Simulation summary

A Ge atom occupying a Hf lattice site (Ge_Hf) in HfZrO4 [P-1] (an ordered alloy) was studied in r²SCAN, where its Bader charge on Ge for defect charge state q = +2 equals 2.47 e, its Bader charge on Ge for defect charge state q = 0 equals 2.49 e and its Bader charge on Ge for defect charge state q = -2 equals 1.42 e. The reaction Ge (adatom) + Al (top layer) → Ge (top layer) + Al (adatom) (incorporation of an adatom) on clean AlN(11-20) (1.07 nm² cell) was studied in r2SCAN+rVV10, where its Bader charge of the Ge atom (as an adatom) equals -0.17 e and its Bader charge of the Ge atom (in the top layer) equals 1.01 e. A Ge atom occupying a Te lattice site (Ge_Te) in rhombohedral Sb2Te3 [R-3m] (on the 6c site with 3 Sb neighbours at a mean 3.00 Å) was studied in r2SCAN+rVV10, where its Bader charge on Ge for defect charge state q = -2 equals -0.07 e. A Ge atom occupying a Sb lattice site (Ge_Sb) in AlSb was studied in r2SCAN+rVV10, where its Bader charge on Ge for defect charge state q = -1 equals -2.22 e. Within r²SCAN, a substitutional Ge atom (Ge_Si) in Si (remark: may be far off, from a poor partition) is found to have a Bader charge on Ge for defect charge state q = 0 of -0.39 e. Within r²SCAN, a Ge atom occupying an Al lattice site (Ge_Al) in InAl7N8 [Cm] (an ordered alloy, on the 4b site with 4 N neighbours at a mean 1.89 Å) is found to have a Bader charge on Ge for defect charge state q = +1 of 2.05 e. Within r²SCAN, a Ge atom occupying a P lattice site (Ge_P) in zinc-blende AlP [F-43m] (remark: this charge state isn't settled) is found to have a Bader charge on Ge for defect charge state q = +1 of -1.58 e. Ge on Ba's site in rhombohedral BaTiO3 [R3m] was studied in r²SCAN, where its Bader charge on Ge for defect charge state q = +2 equals 2.35 e and its Bader charge on Ge for defect charge state q = 0 equals 1.33 e. Within r²SCAN, a Ge atom occupying a Zr lattice site (Ge_Zr) in ZrO2 [P4_2/nmc] is found to have a Bader charge on Ge for defect charge state q = 0 of 2.47 e and a Bader charge on Ge for defect charge state q = -2 of 1.43 e. Within r²SCAN, a Ge atom occupying a Se lattice site (Ge_Se) in ZnSe is found to have a Bader charge on Ge for defect charge state q = +2 of 0.37 e and a Bader charge on Ge for defect charge state q = -2 of -0.53 e.